Simulation summary

Task: estimate the HISS result for ordered ZrIn0.5Ga0.5 in P4/mmm.
Answer: elastic modulus C13 69.74 GPa, elastic modulus C33 189.1 GPa, elastic modulus C44 89.92 GPa, Poisson's ratio (Hill) 0.260, longitudinal acoustic velocity (polycrystalline average) 5.093 km/s and shear sound speed (polycrystalline) 2.902 km/s

Task: estimate the PBEsol result for CsLaSe2 in R-3m.
Answer: elastic modulus C13 22.27 GPa, elastic modulus C33 58.82 GPa, elastic modulus C44 19.98 GPa, Poisson's ratio (Hill) 0.268, longitudinal acoustic velocity (polycrystalline average) 3.423 km/s and shear sound speed (polycrystalline) 1.926 km/s

Task: estimate the HSE06+D3(BJ) result for ZrSn3S7Se in P3m1.
Answer: elastic modulus C13 14.64 GPa, elastic modulus C33 43.06 GPa, elastic modulus C44 13.87 GPa and Poisson's ratio (Hill) 0.232

Q: What does PBEsol give for BaZnTiSe4 in P4/nbm?
A: The elastic modulus C13 is 16.34 GPa, the elastic modulus C33 is 69.80 GPa, the elastic modulus C44 is 15.50 GPa, the Poisson's ratio (Hill) is 0.270, the longitudinal acoustic velocity (polycrystalline average) is 3.321 km/s and the shear sound speed (polycrystalline) is 1.864 km/s.

Task: estimate the LDA result for MgAs2 in I4122.
Answer: elastic modulus C13 33.68 GPa, elastic modulus C33 91.05 GPa, elastic modulus C44 24.37 GPa and Poisson's ratio (Hill) 0.322

Task: estimate the PBEsol result for GaAl6P4As3 in R3m.
Answer: elastic modulus C13 41.97 GPa, elastic modulus C33 156.2 GPa, elastic modulus C44 38.22 GPa, Poisson's ratio (Hill) 0.269, Vickers hardness HV from an empirical formula 6.592 GPa and longitudinal acoustic velocity (polycrystalline average) 6.553 km/s

Q: What does HSEsol+SOC give for Fr2ZnF4 in I4/mmm?
A: The elastic modulus C13 is 18.55 GPa, the elastic modulus C33 is 37.94 GPa, the elastic modulus C44 is 9.25 GPa, the Poisson's ratio (Hill) is 0.297, the longitudinal acoustic velocity (polycrystalline average) is 2.634 km/s and the shear sound speed (polycrystalline) is 1.415 km/s.

Q: What does PBEsol give for Al4NPSbAs in I-4?
A: The elastic modulus C13 is 71.97 GPa, the elastic modulus C33 is 119.2 GPa, the elastic modulus C44 is 63.84 GPa, the Poisson's ratio (Hill) is 0.283, the longitudinal acoustic velocity (polycrystalline average) is 6.369 km/s and the shear sound speed (polycrystalline) is 3.504 km/s.

Q: What does PBEsol give for MgBeSn2P4 in I-4?
A: The elastic modulus C13 is 52.79 GPa, the elastic modulus C33 is 108.8 GPa, the elastic modulus C44 is 46.06 GPa, the Poisson's ratio (Hill) is 0.281, the longitudinal acoustic velocity (polycrystalline average) is 5.583 km/s and the shear sound speed (polycrystalline) is 3.083 km/s.

Task: estimate the r²SCAN result for CaLaAsTe in R3m.
Answer: elastic modulus C13 33.12 GPa, elastic modulus C33 80.91 GPa, elastic modulus C44 36.90 GPa, Poisson's ratio (Hill) 0.240, longitudinal acoustic velocity (polycrystalline average) 4.297 km/s and shear sound speed (polycrystalline) 2.513 km/s

Task: estimate the r2SCAN+rVV10 result for ZnSbP in P3m1.
Answer: elastic modulus C13 54.42 GPa, elastic modulus C33 110.4 GPa, elastic modulus C44 31.32 GPa and Poisson's ratio (Hill) 0.302

Task: estimate the PBEsol result for ordered In0.2Ga0.2Al0.6N in R3m.
Answer: elastic modulus C13 87.63 GPa, elastic modulus C33 396.7 GPa, elastic modulus C44 76.67 GPa, Poisson's ratio (Hill) 0.279, Vickers hardness HV from an empirical formula 14.13 GPa and longitudinal acoustic velocity (polycrystalline average) 7.975 km/s

Q: What does PBEsol give for ordered Zn0.2Cd0.8S0.8Te0.2 in I-4?
A: The elastic modulus C13 is 51.35 GPa, the elastic modulus C33 is 73.91 GPa, the elastic modulus C44 is 27.00 GPa, the Poisson's ratio (Hill) is 0.354, the longitudinal acoustic velocity (polycrystalline average) is 4.057 km/s and the shear sound speed (polycrystalline) is 1.926 km/s.

Q: What does PBEsol give for Pd2PtSn in P4/mmm?
A: The elastic modulus C13 is 154.5 GPa, the elastic modulus C33 is 267.9 GPa, the elastic modulus C44 is 87.82 GPa, the Poisson's ratio (Hill) is 0.337, the longitudinal acoustic velocity (polycrystalline average) is 4.588 km/s and the shear sound speed (polycrystalline) is 2.272 km/s.

Q: What does PBEsol give for LiBaScAs2 in I-4m2?
A: The elastic modulus C13 is 31.10 GPa, the elastic modulus C33 is 57.79 GPa, the elastic modulus C44 is 23.13 GPa, the Poisson's ratio (Hill) is 0.262, the longitudinal acoustic velocity (polycrystalline average) is 4.124 km/s and the shear sound speed (polycrystalline) is 2.341 km/s.

Task: estimate the PBEsol result for BaAuGe2 in R-3m.
Answer: elastic modulus C13 40.97 GPa, elastic modulus C33 76.38 GPa, elastic modulus C44 38.65 GPa, Drude plasma energy ħω_p averaged over directions 4.228 eV, in-plane Drude plasma frequency 4.431 eV and unscreened plasma frequency along c 3.789 eV

Q: What does PBEsol give for NaBiSn2O6 in R3?
A: The elastic modulus C13 is 73.59 GPa, the elastic modulus C33 is 177.2 GPa, the elastic modulus C44 is 65.97 GPa, the Poisson's ratio (Hill) is 0.282, the longitudinal acoustic velocity (polycrystalline average) is 5.398 km/s and the shear sound speed (polycrystalline) is 2.972 km/s.

Task: estimate the PBEsol result for Be2CdZnS4 in P3m1.
Answer: elastic modulus C13 47.38 GPa, elastic modulus C33 185.4 GPa, elastic modulus C44 27.62 GPa, Poisson's ratio (Hill) 0.306, longitudinal acoustic velocity (polycrystalline average) 5.734 km/s and shear sound speed (polycrystalline) 3.034 km/s

Task: estimate the vdW-DF-cx result for RbZnAs in P63/mmc.
Answer: elastic modulus C13 5.81 GPa, elastic modulus C33 36.41 GPa, elastic modulus C44 11.74 GPa, Poisson's ratio (Hill) 0.222, longitudinal acoustic velocity (polycrystalline average) 3.536 km/s and shear sound speed (polycrystalline) 2.113 km/s

Task: estimate the PBEsol result for ordered AlP0.25As0.75 in R3m.
Answer: elastic modulus C13 40.09 GPa, elastic modulus C33 146.9 GPa, elastic modulus C44 36.01 GPa, Poisson's ratio (Hill) 0.271, Vickers hardness HV from an empirical formula 6.181 GPa and longitudinal acoustic velocity (polycrystalline average) 6.201 km/s

Q: What does HISS give for AgCuAl2S4 in I-42m?
A: The elastic modulus C13 is 63.56 GPa, the elastic modulus C33 is 100.6 GPa, the elastic modulus C44 is 37.54 GPa, the Poisson's ratio (Hill) is 0.331, the longitudinal acoustic velocity (polycrystalline average) is 5.661 km/s and the shear sound speed (polycrystalline) is 2.845 km/s.

Q: What does LDA give for Ba2CdSe2F2 in P-4m2?
A: The elastic modulus C13 is 46.10 GPa, the elastic modulus C33 is 66.65 GPa, the elastic modulus C44 is 35.34 GPa, the Poisson's ratio (Hill) is 0.296, the longitudinal acoustic velocity (polycrystalline average) is 4.004 km/s and the shear sound speed (polycrystalline) is 2.155 km/s.

Q: What does PBEsol give for CaMgS2 in P4/mmm?
A: The elastic modulus C13 is 29.95 GPa, the elastic modulus C33 is 144.9 GPa, the elastic modulus C44 is 38.52 GPa, the Poisson's ratio (Hill) is 0.227, the longitudinal acoustic velocity (polycrystalline average) is 6.979 km/s and the shear sound speed (polycrystalline) is 4.150 km/s.

Q: What does PBEsol give for AgNbMoAl in P4mm?
A: The elastic modulus C13 is 110.3 GPa, the elastic modulus C33 is 215.8 GPa, the elastic modulus C44 is 56.84 GPa, the Drude plasma energy ħω_p averaged over directions is 4.091 eV, the in-plane Drude plasma frequency is 4.558 eV and the unscreened plasma frequency along c is 2.943 eV.

Task: estimate the PBEsol result for Cd3HgZn2S6 in P3m1.
Answer: elastic modulus C13 46.57 GPa, elastic modulus C33 114.8 GPa, elastic modulus C44 17.88 GPa, Poisson's ratio (Hill) 0.356, longitudinal acoustic velocity (polycrystalline average) 4.209 km/s and shear sound speed (polycrystalline) 1.988 km/s

Task: estimate the HSE06 result for AgZn2AlTe4 in I-42m.
Answer: elastic modulus C13 38.00 GPa, elastic modulus C33 64.56 GPa, elastic modulus C44 28.27 GPa, Poisson's ratio (Hill) 0.304, longitudinal acoustic velocity (polycrystalline average) 3.726 km/s and shear sound speed (polycrystalline) 1.977 km/s

Q: What does PBEsol give for CsRhF6 in R-3?
A: The elastic modulus C13 is 3.84 GPa, the elastic modulus C33 is 27.83 GPa, the elastic modulus C44 is 2.83 GPa, the highest spin moment of any atom is 1.032 Bohr magnetons, the Poisson's ratio (Hill) is 0.270 and the longitudinal acoustic velocity (polycrystalline average) is 2.021 km/s.

Task: estimate the PBEsol result for ZnGeN2 in I-42d.
Answer: elastic modulus C13 147.1 GPa, elastic modulus C33 257.2 GPa, elastic modulus C44 141.4 GPa, Poisson's ratio (Hill) 0.273, longitudinal acoustic velocity (polycrystalline average) 7.160 km/s and shear sound speed (polycrystalline) 4.000 km/s

Q: What does PBEsol give for K2AgIrCl6 in P-3m1?
A: The elastic modulus C13 is 6.04 GPa, the elastic modulus C33 is 30.22 GPa, the elastic modulus C44 is 1.53 GPa, the Poisson's ratio (Hill) is 0.355, the longitudinal acoustic velocity (polycrystalline average) is 2.354 km/s and the shear sound speed (polycrystalline) is 1.116 km/s.

Q: What does HSE06 give for TaZnGaSi in I-4m2?
A: The elastic modulus C13 is 64.67 GPa, the elastic modulus C33 is 265.1 GPa, the elastic modulus C44 is 82.85 GPa, the Poisson's ratio (Hill) is 0.245, the longitudinal acoustic velocity (polycrystalline average) is 5.307 km/s and the shear sound speed (polycrystalline) is 3.083 km/s.

Q: What does PBEsol give for CsRb2Au3P2 in R-3m?
A: The elastic modulus C13 is 20.70 GPa, the elastic modulus C33 is 52.70 GPa, the elastic modulus C44 is 10.70 GPa, the Poisson's ratio (Hill) is 0.323, the longitudinal acoustic velocity (polycrystalline average) is 2.300 km/s and the shear sound speed (polycrystalline) is 1.175 km/s.

Task: estimate the PBEsol result for MnPd5 in P-62m (remark: not the ground state).
Answer: elastic modulus C13 132.4 GPa, elastic modulus C33 293.0 GPa, elastic modulus C44 49.46 GPa, highest spin moment of any atom 3.954 Bohr magnetons, Poisson's ratio (Hill) 0.369 and longitudinal acoustic velocity (polycrystalline average) 4.761 km/s